Simulation summary

| formula | symmetry | case | method | remark | result |
|---|---|---|---|---|---|
| Ni12PdFe3 | P4/mmm | - | BEEF-vdW | - | density of states within about 0.4 eV of the Fermi level 0.947 states/eV per atom; spin polarisation near the Fermi level -59.53 %; largest spin moment on one atom 2.858 μB |
| Ti2Ta2NiCo6 | P3m1 | - | DFT-PBEsol | - | density of states within about 0.4 eV of the Fermi level 0.918 states/eV per atom |
| Ni8Co4Fe | C2/m | under an applied pressure of 8 GPa | BEEF-vdW | - | density of states within about 0.4 eV of the Fermi level 1.069 states/eV per atom; spin polarisation near the Fermi level -65.87 %; largest spin moment on one atom 2.605 μB |
| ZrHf3Se3Te5 | P3m1 | - | N12-SX | - | density of states within about 0.4 eV of the Fermi level 0.132 states/eV per atom |
| HfWS2Te2 | P-3m1 | -1.5% biaxial strain parallel to (0001), zero out-of-plane strain | EV93 | - | density of states within about 0.4 eV of the Fermi level 0.425 states/eV per atom |
| CeFe2Mg3 | P6/mmm | - | r²SCAN+SOC | doubtful | density of states within about 0.4 eV of the Fermi level 1.317 states/eV per atom; largest spin moment on one atom 2.896 μB; largest orbital moment on one atom, in size 0.163 μB |
| Ag5PtNi3 | Imm2 | spin-unpolarized | DFT-r2SCAN | - | density of states within about 0.4 eV of the Fermi level 0.999 states/eV per atom |
| Sc3Nb3Rh4In6 | Amm2 | - | GAM | - | density of states within about 0.4 eV of the Fermi level 0.744 states/eV per atom |